Crystal  System  Theory  Remark  On-site force constant of F (softest direction) [eV/Å²]  On-site force constant of F (intermediate direction) [eV/Å²]  On-site force constant of F (stiffest direction) [eV/Å²]
zinc-blende boron phosphide  F at the P position, charge q = 0, with off-site relaxation of F  HSE  from a small supercell, whose images affect the defect strongly  2.9  2.9  20.6